{"formula": "trigonal LN", "case": "interstitial platinum atom", "xc": "HSE06", "remark": "a lower state may be missing; spin-orbit coupling matters here, and is left out; less sure for a partly filled d or f shell; a charge may not be stable; an unsure finite-size correction; the carriers may be the host's own; the host's gap is unsure; the guest may have taken a host atom's site; this method missed its lab check", "charge-state transition level (6+/5+) referenced to the VBM [eV]": 0.27, "charge-state transition level (6+/5+) under the CBM [eV]": 4.86}
{"formula": "silicon (Si)", "case": "fluorine-arsenic pair (Fᵢ–As_Si), net spin 0 μB at charge +2 and 1 μB at charge +1", "xc": "HISS", "remark": "one charge is never the lowest (negative U); the pair isn't bound at some charges; this method missed its lab check", "charge-state transition level (2+/+) referenced to the VBM [eV]": 0.95, "charge-state transition level (2+/+) under the CBM [eV]": 0.47}
{"formula": "wurtzite AlN", "sg": "P63mc", "case": "Mg on Al's site", "xc": "DD-RSH-CAM", "remark": "this method missed its lab check", "charge-state transition level (+/0) referenced to the VBM [eV]": 0.56, "charge-state transition level (+/0) under the CBM [eV]": 5.83}
{"formula": "InGaZnO4", "sg": "P2/m", "case": "Zn on Ga's site next to a vacancy of Ga, with its cations ordered, net spin 4 μB at charge +2 and 3 μB at charge +1", "xc": "HISS", "remark": "the same atoms are lower as another defect; this method missed its lab check", "charge-state transition level (2+/+) referenced to the VBM [eV]": 0.68, "charge-state transition level (2+/+) under the CBM [eV]": 3.37}
{"formula": "luzonite Ga₀.₇₅Al₀.₂₅As", "sg": "P4̄3m", "case": "tungsten incorporated on the gallium sublattice, an ordered alloy", "xc": "HSE06", "remark": "spin-orbit coupling matters here, and is left out; less sure for a partly filled d or f shell", "charge-state transition level (+/0) referenced to the VBM [eV]": 0.98, "charge-state transition level (+/0) under the CBM [eV]": 0.69}
{"formula": "single Ag impurity atom in glassy SiO₂ with 1 OH group to 6 Si", "case": "mean over cells' lowest sites", "xc": "PBEsol on r²SCAN geometries", "remark": "not checked against measurements; the glass is a bond-switching model; an electronic state is unsure; inside a band", "charge-state transition level (2+/+) referenced to the VBM [eV]": -0.81}
{"formula": "monoclinic hafnia", "sg": "P2₁/c", "case": "nitrogen-titanium pair (Nᵢ–Ti_Hf), net spin 1 μB at charge 0 and 0 μB at charge -1", "xc": "DD-r²SCAN", "remark": "one charge is never the lowest (negative U)", "charge-state transition level (0/−) referenced to the VBM [eV]": 3.02, "charge-state transition level (0/−) under the CBM [eV]": 3.56}
{"formula": "ordered AlSb₀.₁₂₅As₀.₈₇₅", "sg": "F4̄3m", "case": "interstitial silicon atom, an ordered alloy", "xc": "G₀W₀@r²SCAN + r²SCAN relaxation energies", "remark": "a lower state may be missing; a charge may not be stable; not converged with the cell's size; not checked against measurements", "charge-state transition level (2+/+) referenced to the VBM [eV]": 1.24, "charge-state transition level (+/0) referenced to the VBM [eV]": 1.25}
{"formula": "ferroelectric LiTaO3", "sg": "R3c", "case": "Er on Ta's site", "xc": "r²SCAN with HSE06 band edges + a polaron self-interaction correction", "remark": "the host's gap is unsure; the carriers probably lie mostly on the host's atoms; 4f levels left out", "charge-state transition level (2+/−) referenced to the VBM [eV]": 1.14, "charge-state transition level (2+/−) under the CBM [eV]": 4.30, "charge-state transition level (−/2−) referenced to the VBM [eV]": 1.33, "charge-state transition level (−/2−) under the CBM [eV]": 4.11}
{"formula": "ordered Ga₀.₈₇₅Al₀.₁₂₅As", "sg": "F4̄3m", "case": "gold incorporated on the gallium sublattice, an ordered alloy, on the 4a site with 4 As neighbours at a mean 2.46 Å", "xc": "DD-RSH-CAM", "remark": "spin-orbit coupling matters here, and is left out; may be too deep; less sure for a partly filled d or f shell", "charge-state transition level (−/2−) referenced to the VBM [eV]": 0.93, "charge-state transition level (−/2−) under the CBM [eV]": 0.78}
{"formula": "GeAsSe", "sg": "Pnna", "case": "interstitial boron atom", "xc": "r²SCAN+rVV10 with HSE06 band edges", "remark": "a lower state may be missing; the guest may have taken a host atom's site; a charge may not be stable", "charge-state transition level (+/0) referenced to the VBM [eV]": 1.19, "charge-state transition level (+/0) under the CBM [eV]": 1.08}
{"formula": "alpha-aluminum oxide", "case": "vacancy-carbon pair (V_O–C_O), net spin 0 μB at charge +2 and 1 μB at charge +1, in a metastable form at charge +2", "xc": "DD-r²SCAN", "charge-state transition level (2+/+) referenced to the VBM [eV]": 3.48, "charge-state transition level (2+/+) under the CBM [eV]": 6.67}
{"formula": "ordered Hf₀.₅Zr₀.₅O₂", "sg": "Pc", "case": "scandium incorporated on the hafnium sublattice, net spin 2 μB at charge +1 and 1 μB at charge 0", "xc": "r2SCAN", "remark": "the same atoms are lower as another defect; one charge would lose its carrier to a band; the host itself traps this carrier about as well; this method missed its lab check", "charge-state transition level (+/0) referenced to the VBM [eV]": -0.12, "charge-state transition level (+/0) under the CBM [eV]": 4.59}
{"formula": "ordered Mg₀.₂₅Zn₀.₇₅Se", "sg": "P4̄3m", "case": "antimony incorporated on the zinc sublattice, an ordered alloy", "xc": "DD-RSH-CAM", "charge-state transition level (3+/2+) referenced to the VBM [eV]": 0.41, "charge-state transition level (3+/2+) under the CBM [eV]": 2.96, "charge-state transition level (2+/+) referenced to the VBM [eV]": 0.84, "charge-state transition level (2+/+) under the CBM [eV]": 2.53, "charge-state transition level (+/0) referenced to the VBM [eV]": 2.31, "charge-state transition level (+/0) under the CBM [eV]": 1.06}
{"formula": "4H-SiC", "sg": "P63mc", "case": "vacancy of C next to interstitial H, on the quasi-cubic site of C, net spin 0 μB at charge +1 and 1 μB at charge 0", "xc": "HSE06", "charge-state transition level (+/0) referenced to the VBM [eV]": 1.97, "charge-state transition level (+/0) under the CBM [eV]": 1.18}
{"formula": "rutile titania", "sg": "P4₂/mnm", "case": "titanium monovacancy, net spin 1 μB at charge -1 and 0 μB at charge -2, in a metastable form at charge -2", "xc": "HSE06", "remark": "one charge is never the lowest (negative U); depends on the cell's size", "charge-state transition level (−/2−) referenced to the VBM [eV]": 1.71, "charge-state transition level (−/2−) under the CBM [eV]": 1.71}